r2SCAN meta-GGA predicts that the (110) surface of orthorhombic Ti2TaSn in Cmcm, no. 63 has a work function of 4.11 eV.
r2SCAN meta-GGA gives the (0001) surface of hcp Ru in P63/mmc, no. 194 a work function of 5.01 eV. In the lab, the (0001) surface of Ru (P63/mmc) shows a work function of 5.52 eV (single crystal, (0001) face, photoemission).